* gaseous Si(iBu)F2, name: difluoro(isobutyl)silicon: ωB97M-V//ωB97X-D3(BJ) r_rms of the orbital vacated on vertical ionisation 1.7 Å
* gaseous CoCl2(PMe3), name: dichloro(trimethylphosphine)cobalt: ωB97M-V//ωB97X-D3(BJ) (remark: spin-contaminated) r_rms of the orbital vacated on vertical ionisation 2.2 Å